DFT results

When strontium hafnium vanadium oxide (Sr4HfV3O12) in Im-3m is calculated with r2SCAN meta-GGA, the calculated band gap including spin-orbit coupling is 0.39 eV.
When hafnium cobalt copper antimonide (Hf7Co6Cu2Sb8) in Imm2 is calculated with HSE06 hybrid DFT, the calculated band gap including spin-orbit coupling is 1.05 eV.
When Ba3SrLa4V8O24 in P4/mmm is calculated with r2SCAN meta-GGA, the calculated band gap including spin-orbit coupling is 0.37 eV.
When calcium lutetium tin oxide (CaLu6SnO12) in R3 is calculated with HSE06 hybrid DFT, the calculated band gap including spin-orbit coupling is 5.36 eV, the ρ_calc is 8.60 g/cm³ and the signed distance to the hull of all other phases (positive above) is 53 meV/atom.